First-principles data

CoNiB<sub>2</sub> (No. 38), at 4 GPa
functional: BEEF-vdW
density of states N(E) averaged over approximately E<sub>F</sub> ± 0.2 eV: 0.519 states/eV per atom
⟨v<sub>F</sub>⟩: 3.265 10⁵ m/s
ħω_p (directional average): 4.793 eV
ρ<sub>0λ</sub> averaged over transport directions: 8.177 10⁻¹⁶ Ω m²

Mn<sub>2</sub>N (No. 194), at 4 GPa
functional: hybrid DFT (HSE06)
density of states N(E) averaged over approximately E<sub>F</sub> ± 0.2 eV: 0.483 states/eV per atom

TaMo<sub>2</sub>Mn (No. 71)
functional: hybrid DFT (HSE06)
density of states N(E) averaged over approximately E<sub>F</sub> ± 0.2 eV: 0.429 states/eV per atom
⟨v<sub>F</sub>⟩: 7.523 10⁵ m/s
Voigt–Reuss–Hill shear modulus: 126.7 GPa
isotropic Young's modulus in the Voigt–Reuss–Hill (VRH) scheme: 327.4 GPa
ν (Hill average): 0.292
aggregate compressional wave velocity V<sub>P</sub>: 6.014 km s⁻¹

Nb2VZn (P4/mmm)
functional: DFT (PBEsol)
density of states N(E) averaged over approximately E<sub>F</sub> ± 0.2 eV: 0.875 states/eV per atom
⟨v<sub>F</sub>⟩: 3.181 10⁵ m/s
Voigt–Reuss–Hill shear modulus: 42.44 GPa
isotropic Young's modulus in the Voigt–Reuss–Hill (VRH) scheme: 117.6 GPa
elastic stiffness constant C<sub>11</sub>: 230.2 GPa
elastic stiffness constant C<sub>12</sub>: 164.9 GPa